Computed values

| crystal | theory | remark | result |
|---|---|---|---|
| Fd-3m ZnGa2O4(110) on F-43m AlAs(110) | r2SCAN+rVV10 | - | work of separation 1.88 J/m²; shortest distance across 1.79 Å; interface dipole -0.149 eV |
| junction between Si₀.₀₆₂₅Ge₀.₉₃₇₅ and Si₀.₄₃₇₅Ge₀.₅₆₂₅ on a (001) Si₀.₂₅Ge₀.₇₅ substrate | HSE06+SOC | - | electron barrier from the first layer into the second -0.239 eV; hole barrier from the first layer into the second 0.315 eV; calculated first layer's gap 0.778 eV; calculated second layer's gap 0.855 eV |
| P42/mnm MgF2(100) on Aea2 Si2CN4(100) | r2SCAN+rVV10 with HSE06 band edges | - | valence offset (film less substrate) -3.58 eV; conduction offset (film less substrate) 0.287 eV |
| P6₃/mmc La (0001)/I4/mcm CuAl₂ (110), lattice match 3 | r2SCAN+rVV10 | - | work of separation 2.40 J/m²; shortest distance across 2.89 Å; contact potential -1.06 eV |
| F-43m GaSb (110) on a Cmcm BaPdS₂ (110) substrate | r2SCAN+rVV10 with HSE06 band edges | - | valence offset (film less substrate) 0.885 eV; conduction offset (film less substrate) 0.297 eV |
| F-43m ZnS (110) on a P2/c GdTaO₄ (010) substrate | r2SCAN+rVV10 with HSE06 band edges | 4f levels left out | valence offset (film less substrate) 2.36 eV; conduction offset (film less substrate) 0.158 eV |
| P42/mnm MoO2(001) on P42/nmc ZrO2(001) | r2SCAN+rVV10 | this method failed a lab check: work of separation | work of separation 2.88 J/m² |
| P-62m Pd2Si(0001) on P63mc ZnO(0001)B, fit 2 | r2SCAN+rVV10 | - | shortest distance across 1.75 Å; interface dipole -0.701 eV |